DFT results

LAK on r2SCAN geometries gives a Zn atom (bonded to 4 O; 3.92 Å from the defect) at interstitial H (charge -1; as H on metal; nearest metals In at 1.8 Å, In at 2.1 Å, Ga at 2.9 Å, In at 3.6 Å and In at 3.7 Å) in amorphous In-Ga-Zn-O (In:Ga:Zn = 10:1:1) (remark: such values missed their lab check; a learned potential made the glass; usually not the lowest form at this charge) a ⁶⁷Zn quadrupole coupling constant (C_Q) of -18.6 MHz.
HSE06 on r2SCAN geometries predicts that a Zn atom (bonded to 4 O; 2.54 Å from the defect) at interstitial H (charge +1; as a hydroxyl; nearest metals Zn at 2.5 Å, Zn at 2.7 Å, In at 2.7 Å, Zn at 2.7 Å and Ga at 2.8 Å) in amorphous In-Ga-Zn oxide (In:Ga:Zn = 1:3:6) (remark: such values missed their lab check; a learned potential made the glass; includes a lasting rearrangement of the glass) has a ⁶⁷Zn quadrupole coupling constant (C_Q) of 24.0 MHz.
r2SCAN with semicore states predicts that a Zn atom (bonded to 4 O at 1.95 to 2.15 Å) in amorphous In-Ga-Zn-O (In:Ga:Zn = 3:1:1) (quenched sample no. 4, free of defects) (remark: such values missed their lab check; a learned potential made the glass) has a ⁶⁷Zn quadrupole coupling constant (C_Q) of 28.3 MHz.
LAK on r2SCAN geometries predicts that a Zn atom (bonded to 4 O at 1.92 to 2.12 Å) in amorphous Ga-Zn oxide (Ga:Zn = 1:1) (defect-free, quenched sample 2) (remark: such values missed their lab check; a learned potential made the glass; the sign means little, as η is near 1) has a ⁶⁷Zn quadrupole coupling constant (C_Q) of -23.6 MHz.